trigonal Fe2Al4O9 (P-3c1), temperature: 300 by DFT-r2SCAN => four-phonon contribution to the total scattering rate of heat-carrying phonons at room temperature (BTE, r2SCAN) 3.5 %, mean free path above which phonons carry half of the heat at room temperature (Boltzmann transport, r²SCAN) 70.3 nm
tetragonal MgPd2In3 (P-4m2) by DFT-r2SCAN => magnetic moment 0.0 Bohr magnetons per atom